First-principles data

rock-salt magnesium oxide by optB86b-vdW -> TO phonon at Γ 386 cm⁻¹ [measured: zone-centre TO phonon = 408 cm⁻¹]